Computed values

Task: estimate the r2SCAN+U result for CuNiF6 [R-3].
Answer: G 45.9 GPa, tensile modulus 103 GPa, Poisson coefficient 0.12, mass density 4.37 g/cm³, bulk modulus 40.1 GPa and universal anisotropy index A^U 2.5

Task: estimate the r2SCAN+U result for CrNb2O6 [C2/c].
Answer: formation energy -2.75 eV per atom

Task: estimate the r²SCAN result for Sc5ZrAu6 [Immm].
Answer: density of states at the Fermi level with spin-orbit coupling 0.68 per eV per atom

Task: estimate the r²SCAN result for LiScW2O8 [C2/c].
Answer: EFG Vzz (Li) -0.051 ×10²¹ V/m², EFG asymmetry parameter η at the Li site 0.91, magnitude of the Li quadrupole coupling constant 0.050 MHz, max. NQR freq. (Li) 0.028 MHz, EFG Vzz (Sc) 1.96 ×10²¹ V/m² and EFG asymmetry parameter η at the Sc site 0.52

Task: estimate the HSE06 result for C11H13BrO3 [C2].
Answer: calculated smallest direct gap 5.06 eV and calculated band gap with SOC 5.05 eV

Q: What does r²SCAN give for HfTcCoSn [F-43m]?
A: The Im ε_inter at ħω = 3 eV is 12 and the Im ε_inter at ħω = 5 eV is 12.

Q: What does r2SCAN+rVV10 give for C12H21ClN2O [P-1]?
A: The me* (22° from [1−11]) is 6.4 m0 and the me* (19° from [1−1−1]) is 19 m0.

Q: What does r²SCAN give for Sc3Ru2Cu [P4/mmm]?
A: The DOS at EF is 0.53 per eV per atom.